DFT results

* cyclo[C(CH3)CH2CH2CH2CH] adsorbed on Pt(111): r2SCAN+rVV10//rev-vdW-DF2 (remark: the same calculation in rev-vdW-DF2 missed its lab check) adsorption energy ΔE$_{ads}$ (exothermic negative) -1.95 eV, E$_f$ (vs. CH$_4$(g), H$_2$(g)) 3.99 eV
* 1,3-dimethylimidazol-2-ylidene adsorbed on hydroxylated monoclinic ZrO2(-111), with 4.5 bridging OH per nm², coverage 0.75 per nm², intact: RPBE-D3//r2SCAN+rVV10 (remark: not checked against measurements; a bond of the surface opens) adsorbate binding energy E$_b$ (more negative = stronger binding) -1.52 eV
* 1,2,4-triazole adsorbed on bare Ru(0001), coverage 0.99 per nm², intact: vdW-DF2 (remark: the same calculation in r2SCAN+rVV10 missed its lab check) adsorbate binding energy E$_b$ (more negative = stronger binding) -0.26 eV
* SiH$_4$/α-cristobalite SiO$_2$(101) with 4.9 NH$_2$ nm⁻², coverage 0.61 per nm², intact: RPBE-D3//r2SCAN+rVV10 (remark: not checked against measurements; the surface is metastable, as it has a lower form) adsorbate binding energy E$_b$ (more negative = stronger binding) -0.22 eV
* H$_2$Se on the hydroxylated ($\bar{1}$11) facet of monoclinic-phase HfO$_2$ bearing both terminal (2.3 nm⁻²) and bridging (2.3 nm⁻²) OH, coverage 0.76 per nm², intact: HSE06-D3//r2SCAN+rVV10 (remark: not checked against measurements; at best metastable, as a reacted form is lower in r2SCAN+rVV10) adsorbate binding energy E$_b$ (more negative = stronger binding) -0.82 eV
* CH2F2 adsorbed on Ir(211): r2SCAN+rVV10//rev-vdW-DF2 (remark: the same calculation in rev-vdW-DF2 missed its lab check) adsorption energy ΔE$_{ads}$ (exothermic negative) -0.41 eV, formation energy w.r.t. HF(g) + CH$_4$(g) + H$_2$(g) 1.41 eV
* NH$_3$ on Al-terminated Al$_3$Ta(110): rev-vdW-DF2 (remark: this method missed its lab check) adsorption energy ΔE$_{ads}$ (exothermic negative) -0.86 eV
* iPr-dad adsorbed on Ni(111), iPr-dad: 1,4-diisopropyl-1,4-diazabutadiene: rev-vdW-DF2 (remark: this method missed its lab check) adsorption energy ΔE$_{ads}$ (exothermic negative) -2.66 eV, formation energy w.r.t. CH$_4$(g) + NH$_3$(g) + H$_2$(g) 5.63 eV
* additional CH$_3$ on Mo(110) already covered with 7.1 CH$_3$/nm², 1.12 nm² cell: r2SCAN+rVV10//rev-vdW-DF2 (remark: the same calculation in rev-vdW-DF2 missed its lab check on clean surfaces) adsorption energy ΔE$_{ads}$ (exothermic negative) -1.80 eV, shift in adsorption energy vs. the clean surface (positive if weaker) 0.85 eV
* octafluorocyclobutane adsorbed on TiN(111), with a full layer of NH in the places of the next N, coverage 1.08 per nm², intact: vdW-DF2 (remark: not checked against measurements; an idealized termination) adsorbate binding energy E$_b$ (more negative = stronger binding) -0.35 eV
* HI on Si-terminated Mo$_3$Si(110): rev-vdW-DF2 (remark: this method missed its lab check; some starts fell apart, so it may be short-lived) adsorption energy ΔE$_{ads}$ (exothermic negative) -0.54 eV
* TiI4/a-Al2O3 with 7.2 surface OH groups per nm², adsorbed without dissociation, 0.90/nm²: ωB97M-V//r2SCAN+rVV10 (remark: not checked against measurements; partly dissociated, with a bond stretched by over 18%; one small patch, and a learned potential made the glass; the surface is metastable, as it has a lower form; a bond of the surface opens) adsorbate binding energy E$_b$ (more negative = stronger binding) -1.96 eV
* HCl/GaN(10$\bar{1}$0) with Ga–F capping on every top Ga and N–H capping on every top N, coverage 1.01 per nm², intact: r2SCAN+rVV10 (remark: not checked against measurements; at best metastable, as a reacted form is lower in r2SCAN+rVV10) adsorbate binding energy E$_b$ (more negative = stronger binding) -0.49 eV
* adsorbed Cl atom on AlN(10$\bar{1}$0) with every outermost Al capped by one NH$_2$ and every outermost N by one H, coverage 1.08 per nm²: RPBE-D3//r2SCAN+rVV10 (remark: not checked against measurements) adsorbate binding energy E$_b$ (more negative = stronger binding) -1.69 eV, adsorption energy referenced to half a gas-phase Cl$_2$ molecule -0.40 eV
* HfCp(NMe2)3 adsorbed on Si0.5Ge0.5(100)-(2×1), with one Cl on each dimer atom, coverage 0.82 per nm², intact: HSE06-D3//r2SCAN+rVV10 (remark: not checked against measurements; the gap nearly closes, so it's sensitive to the cell and method; one random arrangement of the alloy) adsorbate binding energy E$_b$ (more negative = stronger binding) -0.66 eV
* Rh(acac)(CO)2 adsorbed on Rh(111) precovered with 23.5 B per nm², 1.57 nm² cell, acac: acetylacetonate: optB88-vdW//rev-vdW-DF2 (remark: the same calculation in rev-vdW-DF2 missed its lab check on clean surfaces; the surface itself rearranges; the layer has a lower arrangement that the search missed; the search may have missed a lower arrangement of the layer) adsorption energy ΔE$_{ads}$ (exothermic negative) -3.65 eV, shift in adsorption energy vs. the clean surface (positive if weaker) -0.38 eV